First-principles data

When an In atom (bonded to 5 O; 3.85 Å from the defect) at interstitial H (charge -1; as H on metal; nearest metals Ga at 1.7 Å, Zn at 1.7 Å, Zn at 3.4 Å, In at 3.6 Å and Zn at 3.6 Å) in low-density a-InGaZnO4 (ρ = 4.75 g/cm³) is calculated with LAK on r2SCAN geometries (remark: such values missed their lab check, which had only other elements; a learned potential made the glass; usually not the lowest form at this charge), the ¹¹⁵In quadrupolar coupling constant C_Q is 169 MHz.